Relaxed structures from a DFT study of the reaction O-SiHCl2* + OH → O-SiCl2(OH)* + H (ligand's substitution by a radical; following O-H* + SiHCl3 → O-SiHCl2* + HCl; the grafted Si is bonded to one O of the surface) on α-cristobalite SiO2(101) with 4.9 single silanols per nm²

They can include metastable forms, forms that only their symmetry keeps from distorting, and reference structures, such as a clean host or a free molecule. Many lattices were held, and may come from another functional. Learned potentials proposed many of the starting structures, and made any amorphous part.

A slab (2 Cl, 17 H, 65 O and 33 Si atoms, net moment 1 μB), relaxed in r2SCAN+rVV10 with the first 40 atoms held:
117
Lattice="12.8567 0 0 -2.0524 12.6918 0 0 0 25" pbc="T T F"
H 7.08 2.814 6
H 3.353 5.987 6
H -0.375 9.16 6
H 8.755 12.333 6
H 1.73 0.184 6.474
H 10.859 3.357 6.474
H 7.132 6.53 6.474
H 3.405 9.703 6.474
O 5.86 1.102 7.332
O 2.133 4.275 7.332
O 11.262 7.448 7.332
O 7.535 10.621 7.332
Si 6.589 2.542 7.355
Si 2.862 5.715 7.355
Si -0.866 8.888 7.355
Si 8.264 12.061 7.355
Si 2.254 0.294 7.843
O 9.266 0.518 7.774
Si 11.383 3.467 7.843
O 5.539 3.691 7.774
Si 7.656 6.64 7.843
O 1.812 6.864 7.774
Si 3.929 9.813 7.843
O 10.942 10.037 7.774
O 0 2.816 7.898
O 9.129 5.989 7.898
O 5.402 9.162 7.898
O 1.675 12.335 7.898
Si 5.232 0.017 8.345
O 2.383 1.84 8.29
Si 1.505 3.19 8.345
O 11.512 5.013 8.29
Si 10.634 6.363 8.345
O 7.785 8.186 8.29
Si 6.907 9.536 8.345
O 4.058 11.358 8.29
O 7.806 2.577 8.414
O 4.078 5.75 8.414
O 0.351 8.923 8.414
O 9.48 12.096 8.414
Si 9.11 1.722 8.847
O 10.41 2.679 8.865
Si 5.379 4.892 8.854
O 6.679 5.85 8.866
Si 1.648 8.065 8.852
O 2.955 9.018 8.869
Si 10.776 11.237 8.853
O -0.773 12.188 8.867
O 5.258 0.623 9.844
O 1.54 3.835 9.822
O 10.671 7.021 9.815
O 6.905 10.158 9.836
O 8.945 1.151 10.347
O 1.435 7.484 10.344
O 10.533 10.668 10.343
O 5.196 4.317 10.355
O 0.14 2.123 11.225
O 9.18 5.364 11.19
Si 9.986 6.767 11.247
Si 4.603 0.387 11.299
Si 0.883 3.562 11.265
O 5.458 8.544 11.33
Si 6.27 9.949 11.302
O 1.75 11.672 11.298
O 3.597 1.609 11.622
O -0.165 4.743 11.603
O 8.974 7.975 11.585
O 5.282 11.18 11.647
Si 9.448 1.403 11.866
Si 5.681 4.522 11.889
Si 1.911 7.664 11.88
Si 11.061 10.836 11.866
O -0.329 10.184 11.993
O 10.905 0.768 12.127
O 7.158 3.92 12.129
O 3.386 7.041 12.09
O 9.573 2.973 12.216
Si 8.702 4.326 12.346
O 5.787 6.093 12.265
O 2.042 9.22 12.296
O -1.647 12.393 12.273
O 5.762 0.414 12.433
Si 12.462 1.1 12.374
O 2.045 3.603 12.391
O 11.142 6.75 12.379
Si 4.914 7.442 12.387
O 7.448 9.961 12.407
Si 1.186 10.594 12.375
Si -0.404 5.874 12.741
O 8.373 0.672 12.82
Si 3.364 2.74 12.761
O 4.638 3.734 12.842
O 0.872 6.865 12.83
Si 8.754 9.074 12.76
O 10.036 10.057 12.847
Si 5.088 12.331 12.769
O -0.158 1.799 13.828
O 8.934 5.026 13.8
O 5.008 8.05 13.907
O 1.315 11.245 13.852
H 9.839 4.974 14.145
H 0.743 1.741 14.178
O 3.004 2.043 14.187
O -0.771 5.158 14.158
O 8.406 8.326 14.16
O 4.994 11.655 14.228
H -0.4 4.282 14.323
H 8.729 7.424 14.277
H 5.896 8.159 14.28
H 3.485 1.249 14.448
H 1.812 10.703 14.491
H 3.71 9.091 14.794
O 3.31 9.854 15.259
Si 4.373 11.041 15.568
H 8.415 0.763 16.103
Cl 3.334 12.469 16.564
Cl 5.906 10.342 16.693

A slab (2 Cl, 17 H, 65 O and 33 Si atoms, net moment 1 μB), relaxed in r2SCAN+rVV10 with the first 40 atoms held:
117
Lattice="12.8567 0 0 -2.0524 12.6918 0 0 0 25" pbc="T T F"
H 7.08 2.814 6
H 3.353 5.987 6
H -0.375 9.16 6
H 8.755 12.333 6
H 1.73 0.184 6.474
H 10.859 3.357 6.474
H 7.132 6.53 6.474
H 3.405 9.703 6.474
O 5.86 1.102 7.332
O 2.133 4.275 7.332
O 11.262 7.448 7.332
O 7.535 10.621 7.332
Si 6.589 2.542 7.355
Si 2.862 5.715 7.355
Si -0.866 8.888 7.355
Si 8.264 12.061 7.355
Si 2.254 0.294 7.843
O 9.266 0.518 7.774
Si 11.383 3.467 7.843
O 5.539 3.691 7.774
Si 7.656 6.64 7.843
O 1.812 6.864 7.774
Si 3.929 9.813 7.843
O 10.942 10.037 7.774
O 0 2.816 7.898
O 9.129 5.989 7.898
O 5.402 9.162 7.898
O 1.675 12.335 7.898
Si 5.232 0.017 8.345
O 2.383 1.84 8.29
Si 1.505 3.19 8.345
O 11.512 5.013 8.29
Si 10.634 6.363 8.345
O 7.785 8.186 8.29
Si 6.907 9.536 8.345
O 4.058 11.358 8.29
O 7.806 2.577 8.414
O 4.078 5.75 8.414
O 0.351 8.923 8.414
O 9.48 12.096 8.414
Si 10.779 11.239 8.847
Si 9.109 1.72 8.851
O 10.409 2.677 8.866
Si 5.377 4.892 8.855
O 6.68 5.848 8.867
Si 1.648 8.066 8.851
O 2.955 9.018 8.869
O -0.771 12.19 8.867
O 5.252 0.65 9.828
O 1.557 3.842 9.817
O 10.655 7.006 9.825
O 6.916 10.157 9.839
O 8.948 1.135 10.35
O 1.422 7.498 10.347
O 10.558 10.658 10.335
O 5.184 4.313 10.353
O 0.176 2.11 11.204
Si 4.643 0.383 11.294
Si 0.914 3.549 11.262
O 9.248 5.324 11.255
Si 10.025 6.745 11.286
O 5.52 8.479 11.307
Si 6.322 9.886 11.313
O 1.86 11.63 11.296
O -0.138 4.718 11.617
O 3.599 1.553 11.667
O 9.01 7.94 11.663
O 5.292 11.075 11.709
Si -1.732 10.832 11.839
Si 9.485 1.35 11.865
Si 5.702 4.481 11.88
Si 1.954 7.631 11.869
O 3.431 6.998 11.992
O -0.264 10.168 11.951
O 10.956 0.729 12.088
O 7.179 3.857 12.062
O 9.585 2.911 12.249
O -1.572 12.39 12.241
Si 12.508 1.079 12.347
O 5.812 6.036 12.304
O 2.089 9.181 12.334
O 5.856 0.447 12.364
O 2.08 3.579 12.383
Si 8.71 4.266 12.363
O 11.213 6.744 12.382
Si 4.95 7.396 12.375
O 7.504 9.915 12.408
Si 1.249 10.565 12.351
O 8.457 0.555 12.831
Si 3.383 2.711 12.784
O 4.685 3.672 12.846
Si -0.352 5.851 12.757
O 0.94 6.825 12.837
Si 8.839 9.082 12.807
O 10.113 10.074 12.839
Si 5.116 12.286 12.756
O -0.128 1.77 13.808
O 8.817 4.909 13.85
O 1.374 11.299 13.796
O 5.127 7.959 13.89
H 4.757 8.819 14.113
H 0.775 1.723 14.159
O 3.014 2.069 14.228
O -0.699 5.143 14.179
H 9.703 5.088 14.192
O 4.86 11.652 14.242
H -0.403 4.233 14.302
O 8.715 8.46 14.293
H 7.977 7.866 14.463
H 3.621 1.418 14.615
H 1.32 10.772 14.598
O 5.285 0.767 15.487
H 5.75 1.617 15.474
Si 4.237 12.167 15.648
Cl 8.07 2.562 15.805
H 8.153 1.478 16.495
Cl 3.148 10.622 16.452

A slab (2 Cl, 17 H, 65 O and 33 Si atoms, net moment 1 μB), relaxed in r2SCAN+rVV10 with the first 40 atoms held:
117
Lattice="12.8567 0 0 -2.0524 12.6918 0 0 0 25" pbc="T T F"
H 7.08 2.814 6
H 3.353 5.987 6
H -0.375 9.16 6
H 8.755 12.333 6
H 1.73 0.184 6.474
H 10.859 3.357 6.474
H 7.132 6.53 6.474
H 3.405 9.703 6.474
O 5.86 1.102 7.332
O 2.133 4.275 7.332
O 11.262 7.448 7.332
O 7.535 10.621 7.332
Si 6.589 2.542 7.355
Si 2.862 5.715 7.355
Si -0.866 8.888 7.355
Si 8.264 12.061 7.355
Si 2.254 0.294 7.843
O 9.266 0.518 7.774
Si 11.383 3.467 7.843
O 5.539 3.691 7.774
Si 7.656 6.64 7.843
O 1.812 6.864 7.774
Si 3.929 9.813 7.843
O 10.942 10.037 7.774
O 0 2.816 7.898
O 9.129 5.989 7.898
O 5.402 9.162 7.898
O 1.675 12.335 7.898
Si 5.232 0.017 8.345
O 2.383 1.84 8.29
Si 1.505 3.19 8.345
O 11.512 5.013 8.29
Si 10.634 6.363 8.345
O 7.785 8.186 8.29
Si 6.907 9.536 8.345
O 4.058 11.358 8.29
O 7.806 2.577 8.414
O 4.078 5.75 8.414
O 0.351 8.923 8.414
O 9.48 12.096 8.414
Si 10.778 11.237 8.849
Si 9.107 1.722 8.851
O 10.41 2.675 8.867
Si 5.375 4.892 8.854
O 6.681 5.846 8.867
Si 1.648 8.067 8.851
O 2.956 9.018 8.867
O -0.773 12.19 8.867
O 5.282 0.649 9.827
O 1.518 3.826 9.829
O 10.704 6.992 9.821
O 6.928 10.138 9.85
O 1.428 7.514 10.35
O 10.549 10.655 10.336
O 8.919 1.164 10.357
O 5.159 4.328 10.354
O 9.214 5.346 11.232
O 1.792 11.647 11.222
Si 4.622 0.374 11.267
O 0.141 2.144 11.293
Si 0.896 3.577 11.298
Si 10.04 6.74 11.262
O 5.513 8.481 11.321
Si 6.32 9.883 11.322
O 3.593 1.565 11.611
O 9.033 7.967 11.555
O -0.127 4.768 11.665
O 5.312 11.099 11.681
Si 11.091 10.838 11.849
Si 9.442 1.376 11.876
Si 5.679 4.478 11.88
Si 1.953 7.68 11.871
O 7.163 3.863 12.023
O 3.42 7.024 12.007
O -0.293 10.188 11.978
O 10.9 0.726 12.084
O -1.626 12.396 12.244
O 9.548 2.932 12.292
O 5.785 6.029 12.338
O 2.09 9.237 12.311
Si 1.226 10.602 12.324
O 5.79 0.383 12.392
Si 12.446 1.081 12.39
O 2.093 3.594 12.387
Si 8.686 4.297 12.354
O 11.18 6.732 12.401
Si 4.94 7.407 12.389
O 7.49 9.891 12.442
O 8.395 0.596 12.84
Si 3.378 2.691 12.759
O 4.673 3.659 12.847
Si -0.338 5.91 12.807
O 0.928 6.912 12.847
Si 8.831 9.032 12.753
O 10.077 10.061 12.841
Si 5.091 12.28 12.751
O 8.896 4.925 13.837
O 1.357 11.377 13.756
O 12.568 1.684 13.888
O 5.069 8.109 13.852
H 8.757 5.874 13.973
O 8.687 8.128 14.093
H 3.277 1.02 14.232
H 0.593 1.904 14.216
O 3.046 1.956 14.172
O 4.883 11.635 14.228
O -0.48 5.286 14.289
H 11.569 4.797 14.478
H 1.661 10.872 14.52
H 5.299 7.569 14.614
H 8.213 8.44 14.878
Si 4.927 11.073 15.714
H 6.11 9.595 16.076
Cl 3.17 10.204 16.282
H 7.991 0.168 16.621
Cl 6.831 8.515 16.641
O 5.285 12.187 16.833

A slab (2 Cl, 16 H, 65 O and 33 Si atoms), relaxed in r2SCAN+rVV10 with the first 40 atoms held:
116
Lattice="12.8567 0 0 -2.0524 12.6918 0 0 0 25" pbc="T T F"
H 7.08 2.814 6
H 3.353 5.987 6
H -0.375 9.16 6
H 8.755 12.333 6
H 1.73 0.184 6.474
H 10.859 3.357 6.474
H 7.132 6.53 6.474
H 3.405 9.703 6.474
O 5.86 1.102 7.332
O 2.133 4.275 7.332
O 11.262 7.448 7.332
O 7.535 10.621 7.332
Si 6.589 2.542 7.355
Si 2.862 5.715 7.355
Si -0.866 8.888 7.355
Si 8.264 12.061 7.355
Si 2.254 0.294 7.843
O 9.266 0.518 7.774
Si 11.383 3.467 7.843
O 5.539 3.691 7.774
Si 7.656 6.64 7.843
O 1.812 6.864 7.774
Si 3.929 9.813 7.843
O 10.942 10.037 7.774
O 0 2.816 7.898
O 9.129 5.989 7.898
O 5.402 9.162 7.898
O 1.675 12.335 7.898
Si 5.232 0.017 8.345
O 2.383 1.84 8.29
Si 1.505 3.19 8.345
O 11.512 5.013 8.29
Si 10.634 6.363 8.345
O 7.785 8.186 8.29
Si 6.907 9.536 8.345
O 4.058 11.358 8.29
O 7.806 2.577 8.414
O 4.078 5.75 8.414
O 0.351 8.923 8.414
O 9.48 12.096 8.414
Si 9.11 1.722 8.847
O 10.409 2.679 8.864
Si 5.379 4.893 8.854
O 6.679 5.851 8.865
Si 1.649 8.065 8.851
O 2.955 9.018 8.869
Si 10.776 11.237 8.852
O -0.773 12.188 8.867
O 5.256 0.624 9.843
O 1.543 3.837 9.821
O 10.672 7.021 9.815
O 6.906 10.159 9.835
O 8.945 1.15 10.346
O 1.436 7.481 10.343
O 10.532 10.666 10.342
O 5.196 4.318 10.354
O 0.144 2.126 11.227
O 9.182 5.366 11.194
Si 9.989 6.769 11.248
Si 4.604 0.391 11.3
Si 0.887 3.565 11.265
O 5.461 8.547 11.331
Si 6.272 9.951 11.302
O 1.748 11.678 11.302
O 3.6 1.614 11.625
O -0.162 4.747 11.602
O 8.978 7.977 11.589
O 5.284 11.182 11.645
Si 9.451 1.403 11.864
Si 5.684 4.525 11.887
Si 1.915 7.665 11.877
Si 11.063 10.835 11.863
O -0.327 10.181 11.986
O 10.908 0.768 12.123
O 7.16 3.921 12.127
O 3.39 7.042 12.088
O 9.577 2.974 12.214
Si 8.705 4.325 12.347
O 5.792 6.096 12.263
O 2.047 9.222 12.287
O -1.642 12.394 12.267
O 5.766 0.417 12.431
Si 12.465 1.099 12.372
O 2.049 3.608 12.391
O 11.146 6.752 12.379
Si 4.918 7.444 12.386
O 7.45 9.964 12.406
Si 1.186 10.593 12.373
Si -0.4 5.876 12.741
O 8.377 0.674 12.82
Si 3.367 2.746 12.763
O 4.642 3.74 12.843
O 0.877 6.868 12.83
Si 8.756 9.078 12.76
O 10.039 10.06 12.847
Si 5.091 12.334 12.767
O -0.157 1.795 13.827
O 8.935 5.02 13.804
O 5.013 8.05 13.907
O 1.309 11.235 13.854
H 0.743 1.734 14.18
O 3.006 2.055 14.191
H 9.838 4.965 14.152
O -0.764 5.16 14.157
O 8.404 8.333 14.162
O 4.999 11.658 14.225
H -0.388 4.288 14.325
H 8.738 7.437 14.288
H 5.903 8.158 14.276
H 3.507 1.281 14.472
H 1.8 10.69 14.494
H 3.732 9.093 14.801
O 3.32 9.852 15.262
Si 4.359 11.062 15.564
Cl 3.28 12.5 16.504
Cl 5.883 10.424 16.734

A slab (2 Cl, 16 H, 65 O and 33 Si atoms), relaxed in r2SCAN+rVV10 with the first 40 atoms held:
116
Lattice="12.8567 0 0 -2.0524 12.6918 0 0 0 25" pbc="T T F"
H 7.08 2.814 6
H 3.353 5.987 6
H -0.375 9.16 6
H 8.755 12.333 6
H 1.73 0.184 6.474
H 10.859 3.357 6.474
H 7.132 6.53 6.474
H 3.405 9.703 6.474
O 5.86 1.102 7.332
O 2.133 4.275 7.332
O 11.262 7.448 7.332
O 7.535 10.621 7.332
Si 6.589 2.542 7.355
Si 2.862 5.715 7.355
Si -0.866 8.888 7.355
Si 8.264 12.061 7.355
Si 2.254 0.294 7.843
O 9.266 0.518 7.774
Si 11.383 3.467 7.843
O 5.539 3.691 7.774
Si 7.656 6.64 7.843
O 1.812 6.864 7.774
Si 3.929 9.813 7.843
O 10.942 10.037 7.774
O 0 2.816 7.898
O 9.129 5.989 7.898
O 5.402 9.162 7.898
O 1.675 12.335 7.898
Si 5.232 0.017 8.345
O 2.383 1.84 8.29
Si 1.505 3.19 8.345
O 11.512 5.013 8.29
Si 10.634 6.363 8.345
O 7.785 8.186 8.29
Si 6.907 9.536 8.345
O 4.058 11.358 8.29
O 7.806 2.577 8.414
O 4.078 5.75 8.414
O 0.351 8.923 8.414
O 9.48 12.096 8.414
Si 9.111 1.724 8.846
Si 1.643 8.063 8.85
Si 10.779 11.238 8.848
O 10.41 2.68 8.863
Si 5.378 4.892 8.858
O 6.679 5.85 8.865
O 2.954 9.012 8.871
O -0.771 12.189 8.868
O 1.55 3.837 9.819
O 10.668 7.029 9.814
O 5.284 0.611 9.851
O 6.91 10.125 9.85
O 8.958 1.155 10.346
O 1.359 7.489 10.33
O 10.552 10.668 10.342
O 5.202 4.313 10.357
O 0.167 2.1 11.211
O 9.212 5.35 11.189
Si 4.652 0.35 11.313
Si 0.906 3.541 11.262
Si 10.019 6.751 11.257
Si 6.309 9.919 11.332
O 1.826 11.62 11.293
O 5.515 8.521 11.435
O 3.623 1.55 11.645
O -0.154 4.704 11.616
O 9.003 7.945 11.644
O 5.331 11.16 11.669
Si 1.928 7.607 11.839
Si -1.74 10.839 11.849
Si 9.472 1.405 11.862
Si 5.691 4.512 11.893
O 3.398 6.954 11.863
O -0.279 10.172 11.968
O 10.928 0.758 12.115
O 7.177 3.912 12.11
O 9.6 2.972 12.227
Si 8.716 4.319 12.343
O 5.78 6.068 12.304
O 2.067 9.154 12.302
O -1.604 12.392 12.269
Si 12.485 1.089 12.365
O 2.076 3.571 12.378
O 11.189 6.736 12.372
Si 4.856 7.397 12.414
O 7.521 9.975 12.411
Si 1.246 10.542 12.351
O 5.793 0.361 12.467
Si -0.372 5.843 12.747
O 8.392 0.685 12.813
Si 3.387 2.704 12.759
O 4.668 3.684 12.839
O 0.923 6.808 12.829
Si 8.827 9.093 12.765
O 10.111 10.061 12.848
Si 5.138 12.308 12.792
O -0.144 1.789 13.821
O 8.932 5.034 13.795
O 1.383 11.25 13.813
O 4.659 7.897 13.921
H 9.834 4.988 14.148
H 0.765 1.758 14.158
O 3.009 2.016 14.188
O -0.755 5.141 14.166
O 8.557 8.415 14.232
H -0.405 4.256 14.329
H 8.633 7.452 14.294
O 5.092 11.635 14.268
H 3.46 1.194 14.412
H 5.279 8.462 14.422
H 1.465 10.678 14.58
H 7.197 9.165 15.062
O 6.311 9.506 15.314
Si 6.061 11.102 15.444
Cl 7.857 12.051 15.418
Cl 5.106 11.46 17.191

A slab (2 Cl, 17 H, 65 O and 33 Si atoms, net moment 1 μB), relaxed in r2SCAN+rVV10 with the first 40 atoms held:
117
Lattice="12.8567 0 0 -2.0524 12.6918 0 0 0 27.5" pbc="T T F"
H 7.08 2.814 6
H 3.353 5.987 6
H -0.375 9.16 6
H 8.755 12.333 6
H 1.73 0.184 6.474
H 10.859 3.357 6.474
H 7.132 6.53 6.474
H 3.405 9.703 6.474
O 5.86 1.102 7.332
O 2.133 4.275 7.332
O 11.262 7.448 7.332
O 7.535 10.621 7.332
Si 6.589 2.542 7.355
Si 2.862 5.715 7.355
Si -0.866 8.888 7.355
Si 8.264 12.061 7.355
Si 2.254 0.294 7.843
O 9.266 0.518 7.774
Si 11.383 3.467 7.843
O 5.539 3.691 7.774
Si 7.656 6.64 7.843
O 1.812 6.864 7.774
Si 3.929 9.813 7.843
O 10.942 10.037 7.774
O 0 2.816 7.898
O 9.129 5.989 7.898
O 5.402 9.162 7.898
O 1.675 12.335 7.898
Si 5.232 0.017 8.345
O 2.383 1.84 8.29
Si 1.505 3.19 8.345
O 11.512 5.013 8.29
Si 10.634 6.363 8.345
O 7.785 8.186 8.29
Si 6.907 9.536 8.345
O 4.058 11.358 8.29
O 7.806 2.577 8.414
O 4.078 5.75 8.414
O 0.351 8.923 8.414
O 9.48 12.096 8.414
Si 9.109 1.721 8.85
O 10.409 2.678 8.865
Si 5.378 4.891 8.853
O 6.679 5.848 8.865
Si 1.65 8.065 8.857
O 2.953 9.021 8.866
Si 10.776 11.237 8.851
O -0.773 12.188 8.868
O 5.253 0.634 9.838
O 1.534 3.838 9.82
O 10.669 7.015 9.818
O 6.909 10.169 9.832
O 5.193 4.292 10.344
O 10.533 10.663 10.34
O 8.939 1.152 10.352
O 1.458 7.504 10.362
O 0.122 2.142 11.236
O 9.188 5.357 11.204
Si 4.595 0.404 11.291
Si 0.873 3.577 11.263
Si 9.987 6.765 11.252
O 5.459 8.54 11.295
Si 6.264 9.942 11.292
O 1.74 11.689 11.285
O 3.59 1.624 11.622
O -0.168 4.766 11.597
O 8.972 7.972 11.587
O 5.273 11.172 11.641
Si 9.435 1.393 11.876
Si 5.677 4.522 11.874
Si 1.93 7.688 11.904
Si 11.054 10.842 11.862
O -0.336 10.191 12.005
O 10.896 0.765 12.138
O 7.151 3.911 12.126
O 3.402 7.075 12.135
O 9.558 2.961 12.237
O 5.793 6.092 12.211
O 2.029 9.247 12.326
O -1.652 12.402 12.256
O 5.76 0.424 12.419
Si 12.454 1.106 12.376
O 2.037 3.622 12.386
Si 8.693 4.319 12.354
O 11.142 6.763 12.386
Si 4.947 7.457 12.398
O 7.443 9.96 12.399
Si 1.179 10.619 12.367
Si -0.398 5.892 12.742
O 8.367 0.645 12.832
Si 3.354 2.759 12.757
O 4.633 3.746 12.841
O 0.876 6.883 12.837
Si 8.749 9.078 12.752
O 10.028 10.067 12.845
Si 5.069 12.315 12.76
O -0.162 1.786 13.838
O 8.919 5.018 13.812
O 1.31 11.357 13.812
O 5.143 8.045 13.894
H 9.828 4.977 14.147
H 0.751 1.752 14.164
O 2.979 2.066 14.182
O -0.761 5.17 14.158
H 6.052 8.169 14.197
O 8.413 8.336 14.162
O 4.922 11.613 14.211
H -0.375 4.302 14.325
H 8.711 7.423 14.262
H 3.466 1.274 14.442
H 1.536 10.817 14.579
Si 4.468 11.629 15.75
Cl 5.474 0.688 16.068
Cl 3.242 10.041 16.099
H 5.626 11.583 16.636
O 3.537 12.247 18.459
H 5.981 0.372 18.814

A slab (2 Cl, 17 H, 65 O and 33 Si atoms, net moment 1 μB), relaxed in r2SCAN+rVV10 with the first 40 atoms held:
117
Lattice="12.8567 0 0 -2.0524 12.6918 0 0 0 27.5" pbc="T T F"
H 7.08 2.814 6
H 3.353 5.987 6
H -0.375 9.16 6
H 8.755 12.333 6
H 1.73 0.184 6.474
H 10.859 3.357 6.474
H 7.132 6.53 6.474
H 3.405 9.703 6.474
O 5.86 1.102 7.332
O 2.133 4.275 7.332
O 11.262 7.448 7.332
O 7.535 10.621 7.332
Si 6.589 2.542 7.355
Si 2.862 5.715 7.355
Si -0.866 8.888 7.355
Si 8.264 12.061 7.355
Si 2.254 0.294 7.843
O 9.266 0.518 7.774
Si 11.383 3.467 7.843
O 5.539 3.691 7.774
Si 7.656 6.64 7.843
O 1.812 6.864 7.774
Si 3.929 9.813 7.843
O 10.942 10.037 7.774
O 0 2.816 7.898
O 9.129 5.989 7.898
O 5.402 9.162 7.898
O 1.675 12.335 7.898
Si 5.232 0.017 8.345
O 2.383 1.84 8.29
Si 1.505 3.19 8.345
O 11.512 5.013 8.29
Si 10.634 6.363 8.345
O 7.785 8.186 8.29
Si 6.907 9.536 8.345
O 4.058 11.358 8.29
O 7.806 2.577 8.414
O 4.078 5.75 8.414
O 0.351 8.923 8.414
O 9.48 12.096 8.414
Si 9.11 1.722 8.851
O 10.41 2.679 8.866
Si 5.379 4.892 8.852
O 6.679 5.85 8.866
Si 1.651 8.065 8.854
O 2.953 9.023 8.868
Si 10.776 11.237 8.851
O -0.773 12.188 8.869
O 5.227 0.632 9.842
O 1.528 3.845 9.816
O 10.671 7.024 9.815
O 6.928 10.17 9.828
O 5.202 4.3 10.346
O 10.539 10.662 10.342
O 8.946 1.159 10.357
O 1.46 7.488 10.352
O 0.123 2.151 11.243
O 9.195 5.372 11.207
Si 9.989 6.782 11.249
Si 4.588 0.433 11.313
Si 0.869 3.59 11.26
O 5.436 8.575 11.292
Si 6.263 9.965 11.281
O 1.719 11.726 11.342
O -0.175 4.78 11.593
O 8.971 7.988 11.58
O 5.288 11.214 11.589
O 3.608 1.669 11.658
Si 9.446 1.407 11.879
Si 5.69 4.553 11.871
Si 1.934 7.686 11.889
Si 11.055 10.845 11.865
O -0.339 10.184 12.023
O 10.904 0.776 12.149
O 7.159 3.936 12.137
O 3.406 7.075 12.132
O 9.564 2.975 12.241
O 5.817 6.129 12.184
O 2.038 9.249 12.286
O -1.647 12.405 12.253
O 5.777 0.444 12.411
Si 12.464 1.111 12.383
O 2.031 3.647 12.379
Si 8.702 4.336 12.358
O 11.144 6.786 12.384
Si 4.947 7.476 12.387
O 7.431 9.971 12.401
Si 1.177 10.614 12.384
Si -0.399 5.909 12.735
Si 8.742 9.091 12.747
Si 5.082 12.333 12.736
O 8.379 0.664 12.841
Si 3.361 2.817 12.781
O 0.88 6.895 12.833
O 10.019 10.079 12.848
O 4.639 3.809 12.851
O -0.144 1.784 13.846
O 8.94 5.037 13.815
O 5.146 8.057 13.888
O 1.327 11.282 13.856
H 9.858 5.018 14.128
H 0.767 1.751 14.177
O 2.982 2.184 14.225
O -0.766 5.196 14.155
H 6.062 8.158 14.182
O 8.397 8.342 14.153
O 4.939 11.57 14.155
H -0.359 4.34 14.339
H 8.707 7.433 14.252
H 1.359 10.701 14.619
H 3.698 1.8 14.753
Si 5.282 11.486 15.715
Cl 5.777 1.713 15.772
H 8.281 0.767 16.102
H 5.647 10.134 16.13
O 6.395 12.521 16.247
Cl 3.457 11.907 16.698

A slab (2 Cl, 17 H, 65 O and 33 Si atoms, net moment 1 μB), relaxed in r2SCAN+rVV10 with the first 40 atoms held:
117
Lattice="12.8567 0 0 -2.0524 12.6918 0 0 0 27.5" pbc="T T F"
H 7.08 2.814 6
H 3.353 5.987 6
H -0.375 9.16 6
H 8.755 12.333 6
H 1.73 0.184 6.474
H 10.859 3.357 6.474
H 7.132 6.53 6.474
H 3.405 9.703 6.474
O 5.86 1.102 7.332
O 2.133 4.275 7.332
O 11.262 7.448 7.332
O 7.535 10.621 7.332
Si 6.589 2.542 7.355
Si 2.862 5.715 7.355
Si -0.866 8.888 7.355
Si 8.264 12.061 7.355
Si 2.254 0.294 7.843
O 9.266 0.518 7.774
Si 11.383 3.467 7.843
O 5.539 3.691 7.774
Si 7.656 6.64 7.843
O 1.812 6.864 7.774
Si 3.929 9.813 7.843
O 10.942 10.037 7.774
O 0 2.816 7.898
O 9.129 5.989 7.898
O 5.402 9.162 7.898
O 1.675 12.335 7.898
Si 5.232 0.017 8.345
O 2.383 1.84 8.29
Si 1.505 3.19 8.345
O 11.512 5.013 8.29
Si 10.634 6.363 8.345
O 7.785 8.186 8.29
Si 6.907 9.536 8.345
O 4.058 11.358 8.29
O 7.806 2.577 8.414
O 4.078 5.75 8.414
O 0.351 8.923 8.414
O 9.48 12.096 8.414
Si 9.11 1.722 8.85
O 10.41 2.678 8.865
Si 5.378 4.892 8.854
O 6.68 5.848 8.865
Si 1.648 8.065 8.854
O 2.953 9.019 8.867
Si 10.777 11.237 8.851
O -0.773 12.189 8.867
O 5.247 0.633 9.839
O 1.537 3.839 9.819
O 10.676 7.017 9.816
O 6.912 10.162 9.836
O 5.194 4.303 10.348
O 1.432 7.493 10.35
O 10.542 10.663 10.341
O 8.944 1.156 10.354
O 0.134 2.132 11.23
O 9.195 5.354 11.195
Si 9.994 6.763 11.248
Si 4.598 0.401 11.297
Si 0.877 3.571 11.261
O 5.465 8.532 11.305
Si 6.276 9.932 11.3
O 1.751 11.682 11.3
O 3.592 1.617 11.635
O -0.171 4.752 11.599
O 8.979 7.97 11.58
O 5.286 11.163 11.651
Si 9.444 1.397 11.876
Si 5.682 4.525 11.879
Si 1.924 7.665 11.884
Si 11.064 10.839 11.863
O -0.325 10.187 12.01
O 10.905 0.768 12.138
O 7.158 3.914 12.119
O 3.395 7.038 12.07
O 9.565 2.964 12.243
O 5.796 6.093 12.237
Si 8.698 4.323 12.349
O 2.039 9.223 12.307
O -1.644 12.399 12.261
O 5.773 0.427 12.412
Si 12.464 1.103 12.375
O 2.041 3.619 12.384
O 11.147 6.756 12.383
Si 4.923 7.446 12.389
O 7.45 9.942 12.41
Si 1.194 10.598 12.37
Si -0.398 5.881 12.742
O 8.377 0.648 12.831
Si 3.359 2.761 12.762
O 4.642 3.741 12.842
O 0.881 6.866 12.833
Si 8.766 9.066 12.757
O 10.036 10.067 12.843
Si 5.081 12.32 12.756
O -0.148 1.789 13.835
O 8.919 5.033 13.803
O 1.344 11.306 13.827
O 5.015 8.042 13.89
H 9.825 4.989 14.146
H 0.765 1.753 14.16
O 2.977 2.086 14.193
O -0.762 5.162 14.159
H 8.692 7.375 14.223
O 8.474 8.315 14.167
O 4.926 11.627 14.213
H -0.383 4.289 14.321
H 5.885 8.23 14.265
H 3.537 1.374 14.526
H 1.561 10.751 14.584
Si 4.5 11.746 15.742
Cl 5.469 0.761 16.054
H 6.586 9.083 16.099
Cl 3.318 10.163 16.257
O 5.841 11.763 16.636
H 5.772 11.702 17.592
